First-principles data

Formula & Symmetry & Method & Energy of formation [eV per atom] & lab value \\
\hline
tephroite (manganese orthosilicate) & - & r2SCAN & -2.42 & formation enthalpy = -413.3 kcal/mol, or -2.56 eV/atom (tephroite, 298 K) \\
magnesite (MgCO3) & R-3c & rVV10 & -2.19 & formation enthalpy = -1112.9 kJ/mol, or -2.3069 eV/atom (298 K) \\
Fe2P-type Pt$_{2}$Ge & P$\bar{6}$2m, #189 & BEEF-vdW & -0.34 & - \\
Pb$_{4}$V$_{2}$O$_{21}$Se$_{6}$ & Fdd2, #43 & r2SCAN+D3 & -1.37 & - \\
cryolite (sodium hexafluoroaluminate) & - & MS2 & -3.13 & formation enthalpy = -3283 kJ/mol, or -3.4028 eV/atom (cryolite, 298.15 K) \\
alpha-calcium silicon nitride & - & vdW-DF2 & -1.26 & - \\
YB6 & Pm-3m & rev-vdW-DF2 & -0.41 & - \\
C15 LuFe2 & Fd-3m & PET-OMATPES (a learned potential that was trained on r2SCAN), at its own relaxed structure and not DFT's & -0.08 & - \\
Ce$_{15}$B$_{8}$N$_{25}$ & R$\bar{3}$c, #167 & HSE06+D3 & -1.56 & - \\
AlB2-type TaB2 & P6/mmm & BEEF-vdW & -0.65 & formation enthalpy = -209.2 kJ/mol (hexagonal, 298 K) \\
cubic sodium chlorate & - & rVV10 & -0.76 & formation enthalpy = -365.8 kJ/mol, or -0.7583 eV/atom (cubic) \\
Al$_{2}$Co$_{3}$Si$_{3}$O$_{12}$ garnet & - & BEEF-vdW & -2.19 & - \\